When a Sn atom (in C4H13N2OSn; bonded to 2 N and O, and to 3 O of the surface) of the adsorbed product of the step O-Sn(NMe2)3* + H2O → O-Sn(NMe2)2(OH)* + HNMe2 (earlier: Sn(NMe2)4 binds at O-H and loses NMe2 as HNMe2) on hydroxylated β-Ga2O3(010) surface with 5.8 terminal and 5.8 bridging OH groups per nm² (coverage 0.73 per nm²) is calculated with r²SCAN+rVV10 (remark: the product may have lower forms), the shortest Sn–N bond is 2.06 Å, the maximum Sn–N bond length is 2.23 Å, the bond length d(Sn-O) is 2.17 Å, the shortest Sn–O_surf bond distance is 2.05 Å, the largest Sn(adsorbate)–O(surface) bond distance is 2.11 Å and the Δz above the uppermost heavy atom of the adsorbate-free surface is 0.2 Å.